First-principles data

Task: estimate the WC result for W2Ta(001) surface in Fmmm (13.5 Å film).
Answer: work function φ 4.59 eV

Task: estimate the SevenNet-0 (machine-learned potential) result for YInO3 (yttrium indium oxide) in Pm.
Answer: formation energy from the elements -2.49 eV/atom

Task: estimate the r2SCAN+rVV10 result for a neutral interstitial fluorine atom in GeSiO4 in Cmmm (24-atom cell, from the pure elements).
Answer: E_f 3.79 eV

Q: What does PET-OMat-S (machine-learned potential) give for the (11-20) surface of NiFe in P-6m2 (7.4 Å film)?
A: The surface energy γ is 2.42 J m⁻².

Q: What does revPBE give for Ta2Be in I4/mcm?
A: The average DOS within approximately ±0.2 eV of the Fermi level is 0.676 states/eV per atom.

Q: What does PET-OMat-S+D3(BJ) (machine-learned potential) give for ZrHfCs4IBr11 in Cm?
A: The formation energy from the elements is -1.94 eV/atom.

Task: estimate the PBE result for VTiHf2N4 in P2/m.
Answer: unit-cell parameter a 5.320 Å, b lattice parameter 3.131 Å and c-axis lattice parameter 5.418 Å

Task: estimate the PBEsol result for L10 NiCu(110) surface in P4/mmm (12.2 Å film).
Answer: average nearest-neighbor distance 2.442 Å, distance between the top and bottom atomic planes of the slab 10.46 Å and shortest interatomic contact 2.403 Å